| Formula | Symmetry | Case | Method | E_strain [meV per atom] | Mean biaxial stress (tension positive) [GPa] |
|---|---|---|---|---|---|
| LiZn2GaS4 | I-42m | (100) biaxial strain, ε = -2.4% | MACE-MPA-0+D3(BJ) (machine-learned potential) | 5.344 | -1.887 |